crystal	symmetry	case	functional	remark	net μ_spin per cell [μ_B]	highest spin magnetic moment among all atomic sites [μ_B]
Zn5MgSSe5	Pm	P replacing Se (P_Se) (site 5 of 5), 1/10 substitution	r²SCAN	doubtful: the moment doesn't fit the electron count, so bands are partly filled on this k-mesh	0.554	0.140
americium dioxide	Fm-3m	neutral O vacancy (V_O), 24 atoms per supercell	r²SCAN	-	42	5.531
scandium aluminate perovskite	-	Sn replacing Sc (Sn_Sc), 1/8 substitution	vdW-DF-C09	-	1	0.344
chalcopyrite CuBS2	-	Ti replacing Cu (Ti_Cu), 10% Ti-doped	GGA-PBEsol	-	2.926	1.423
Li2ZnGeS4	Pc	Bi substituting for Ge, 1 in 4	GGA-PBEsol	-	1	0.155
magnesium acetylide	P42/mnm	Ru replacing Mg (Ru_Mg), 25% Ru-doped	GGA-PBEsol	doubtful	0.369	0.250
LiAcSbH	P3m1	neutral Sb vacancy, 32-atom cell	DD-RSH-CAM	doubtful	0.500	0.016
RbKCaH4	I4mm	neutral H vacancy (site 3 of 3), 35-atom cell	GGA-PBEsol	-	1	0.053